Calculated properties

the aqueous conversion of [Hg(CH3N5)(OH)(H2O)2]⁺ (distorted seesaw, singlet, ligand bound by 1 ring N, protonated at ring N) to [Hg(CH3N5)(OH)]⁺ (linear, singlet, ligand bound by 1 ring N, protonated at ring N) (balanced by liquid water; ligand, in any protonation state: 5-aminotetrazolate) was studied in ωB97M-V/SMD//B3LYP-D4 with no outer waters (remark: not checked against measurements), where its standard Gibbs energy change at 25 °C equals -6.5 kJ/mol.
Within HSE06 on r2SCAN+rVV10 geometries, a parallel bilayer of SnS2 on ZrS2 in AbC BcA stacking (sites lettered from the bottom, anions in capitals, strained to a common lattice) (remark: not checked against measurements) is found to have a valence band maximum relative to the vacuum above (at Γ) of -7.127 eV, a share of the valence band maximum on layer 1 from the bottom of 99 %, a share of the valence band maximum on layer 2 from the bottom of 1 %, a conduction band minimum relative to the vacuum above (at M) of -5.209 eV, a share of the conduction band minimum on layer 1 from the bottom of 80 % and a share of the conduction band minimum on layer 2 from the bottom of 20 %.
adsorbed Ti(NH3)Cl4 on N/Ti-terminated TiN(100) was studied in rev-vdW-DF2 (remark: this method missed its lab check), where its formation energy (against Ti(s), HCl(g), NH3(g) and H2(g)) equals -9.63 eV.
The band of the C-H stretch of CH bonded to C and Si (2 modes per cell) at the reacting site after the step C2H2(g) → C2H2* (at the two atoms of one dimer (bare Si and bare Si)) on otherwise H-covered 3C-SiC(001)-2×1 (1.5 nm² cell) was studied in r2SCAN+rVV10 (remark: the product may have lower forms), where its harmonic wavenumber (intensity-weighted mean) equals 3087 cm-1, its anharmonic wavenumber (Morse estimate) equals 2954 cm-1 and its harmonic wavenumber with D in place of H equals 2286 cm-1.
The band of the C-H stretch of CH3 bonded to N (the 3rd highest in wavenumber of 3 such; 3 modes per cell) at the reacting site after the step N-H* + SiMe2(NMe2)2 → N-SiMe(NMe2)2* + CH4 on β-Si3N4(0001) with 6.0 NH2/nm² and 6.0 NH/nm² (1.5 nm² supercell) was studied in r2SCAN+rVV10 (remark: such values missed their lab check in r2SCAN+rVV10; the product may have lower forms), where its harmonic wavenumber of the band's lowest mode equals 2898 cm-1, its harmonic wavenumber of the band's highest mode equals 2924 cm-1, its harmonic wavenumber (as seen by a field normal to the surface) equals 2922 cm-1 and its harmonic wavenumber (as seen by a field parallel to the surface) equals 2904 cm-1.
Within LAK, SrPtAs (P63/mmc) (r2SCAN structure) is found to have a ballistic conductance per area (across the (0001) plane) of 0.150 ×10¹⁵ S/m², a ballistic conductance per area (across the (10-10) plane) of 0.594 ×10¹⁵ S/m², a ballistic conductance per area (across the (11-20) plane) of 0.615 ×10¹⁵ S/m² and a ballistic conductance per area (across the (10-11) plane) of 0.554 ×10¹⁵ S/m².
the loss of one O atom from adsorbed CH3C(O)CHC(CH2)O to the Co/Si-terminated CoSi(100) surface, leaving CH3CCHC(CH2)O* and O* was studied in harmonic transition-state theory on r2SCAN+rVV10//rev-vdW-DF2 (remark: the same calculation in rev-vdW-DF2 missed its lab check on barriers; the slab's lower magnetic state isn't used), where its log10 of the forward rate constant in s⁻¹ (200 °C) equals -1.6, its log10 of the forward rate constant in s⁻¹ (300 °C) equals 0.9, its log10 of the forward rate constant in s⁻¹ (400 °C) equals 2.7 and its log10 of the backward rate constant in s⁻¹ (300 °C, per site at unit coverages) equals 1.6.
Within HSE06 on r2SCAN+rVV10 geometries, columnar-ordered Sc-substituted wurtzite AlN (Sc on 41.7% of cation sites, filled columns parallel to the c axis) (unstressed, Al28Sc20N48 simulation cell, collective (uniform) polarization switching through a layered hexagonal intermediate structure) (remark: not checked against measurements) is found to have a switching barrier of 70.0 meV per formula unit.
TaOF2 → TaOF + F (gas phase) was studied in B2GP-PLYP-D3(BJ)//ωB97X-D3(BJ) (remark: not checked against measurements), where its bond dissociation energy at 0 K equals 6.74 eV.
Ga(NMe2)3 adsorbed on α-cristobalite SiO2(101) with 4.9 single silanols per nm² (coverage 0.61 per nm², reacted: GaC6H19N3 (with H from the surface, on O)) was studied in r2SCAN+rVV10 (remark: this method missed its lab check; counts from the monomer, though the vapour can be largely dimers; other products may be lower), where its reactive adsorption energy from the gas (negative if exothermic) equals -2.63 eV.
Within PBE0-D3(BJ) on r2SCAN+rVV10 geometries, the reaction Si-C + NH3 → Si-NH2 + H-C of one molecule with one Si-C bond in Si42C10O64 model of amorphous silicon oxycarbide containing 9 at.% carbon and no hydrogen (reaction at the bond whose TS lies lowest of those examined) (remark: barely checked against measurements; the glass is a bond-switching model; probably about 0.2 eV too low, to judge by coupled cluster on molecules) is found to have an activation barrier (from the molecule's lowest state beside the bond) of 0.93 eV.
The initial uptake of Hf(NO3)4 after the inhibitor aniline (100 Pa; a full layer wherever it stays) on pristine W(110) compared with an amorphous Si3N4 surface carrying 4.3 NH2 and 4.3 NH groups per nm² (partial pressure of the precursor: 10 Pa) was studied in transition-state theory on rev-vdW-DF2//r2SCAN+rVV10 (no better than guessing on published processes) (remark: this method missed its lab check on sticking probabilities; first steps on ideal surfaces, not a film's selectivity; one patch of a glass that a learned potential made; the slab has a lower form; this approach missed its lab check on selectivity; uptake on Si3N4 may be too high; uptake on W(110) is rough), where its log10 of the uptake rate on W(110) over that on Si3N4 (250 °C) equals 2.7 and its log10 of the uptake rate on W(110) over that on Si3N4 (350 °C) equals 3.4.